First-principles data

RPBE predicts that a single Mo adatom on Pd-substituted Co(0001) (Pd in 1/4 of the top layer) (remark: the same calculation in r2SCAN+rVV10 missed its lab check on metal adatoms; functionals disagree on its spin; the added element's arrangement is assumed) has an adsorption energy from the free atom (negative if bound) of -3.560 eV. DFT (PBEsol) predicts that an isolated Ag adatom on Cl-terminated Si(100)-(2×1) (one Cl per dimer atom) (remark: the same calculation in r2SCAN+rVV10 missed its lab check on metal adatoms) has an adsorption energy from the free atom (negative if bound) of -1.609 eV. DFT (PBEsol) predicts that a single Mo adatom on Ta(110) with Ni in a quarter of its top layer (remark: the same calculation in r2SCAN+rVV10 missed its lab check on metal adatoms; the added element's arrangement is assumed) has an adsorption energy from the free atom (negative if bound) of -5.963 eV. DFT (PBEsol) gives a lone Ir adatom on 1.5% biaxially compressed Cu(100) (remark: the same calculation in r2SCAN+rVV10 missed its lab check on metal adatoms) an adsorption energy from the free atom (negative if bound) of -5.705 eV. r2SCAN+rVV10 gives a single Mg adatom on clean tetragonal W2N(001) (β-Mo2N structure) (remark: this method missed its lab check on metal adatoms; the program warned about an electronic state; the slab's magnetism may be an artefact; the surface is metastable, as it has a lower form) an adsorption energy from the free atom (negative if bound) of -2.210 eV. RPBE predicts that a single Cu adatom on In-substituted Ru(0001) (In in 1/4 of the top layer) (remark: the same calculation in r2SCAN+rVV10 missed its lab check on metal adatoms; the added element's arrangement is assumed) has an adsorption energy from the free atom (negative if bound) of -2.694 eV. r2SCAN+rVV10 gives a single Al adatom on bare TiN(111), ending in Ti (remark: this method missed its lab check on metal adatoms; the slab's magnetism may be an artefact) an adsorption energy from the free atom (negative if bound) of -3.814 eV. RPBE gives Cu/Ti(0001) (single adatom, 3% biaxial tensile strain) (remark: the same calculation in r2SCAN+rVV10 missed its lab check on metal adatoms) an adsorption energy from the free atom (negative if bound) of -3.002 eV. DFT (PBEsol) predicts that a homoepitaxial W adatom on W(110) under 3% biaxial tensile strain (remark: the same calculation in r2SCAN+rVV10 missed its lab check on metal adatoms) has an adsorption energy from the free atom (negative if bound) of -7.901 eV. RPBE gives a single Ag adatom on the Pd(100) surface (remark: the same calculation in r2SCAN+rVV10 missed its lab check on metal adatoms; the slab's magnetism may be an artefact) an adsorption energy from the free atom (negative if bound) of -2.138 eV. RPBE predicts that a single Pd adatom on the Mo(110) surface (remark: the same calculation in r2SCAN+rVV10 missed its lab check on metal adatoms) has an adsorption energy from the free atom (negative if bound) of -3.770 eV. RPBE predicts that a single Mo adatom on C-covered Rh(111) (θ_C = 0.25 ML) (remark: the same calculation in r2SCAN+rVV10 missed its lab check on metal adatoms; the added element's arrangement is assumed) has an adsorption energy from the free atom (negative if bound) of -6.043 eV. DFT (PBEsol) gives a graphene-supported single Ag adatom (remark: the same calculation in r2SCAN+rVV10 missed its lab check on metal adatoms) an adsorption energy from the free atom (negative if bound) of -0.103 eV. RPBE predicts that an individual Ir adatom on a one-atom-thick Cu overlayer lattice-matched to its Ir(111) substrate (remark: the same calculation in r2SCAN+rVV10 missed its lab check on metal adatoms; the added element's arrangement is assumed) has an adsorption energy from the free atom (negative if bound) of -3.932 eV. RPBE gives a single copper adatom on a bare RuAl(110) surface (remark: the same calculation in r2SCAN+rVV10 missed its lab check on metal adatoms) an adsorption energy from the free atom (negative if bound) of -2.677 eV.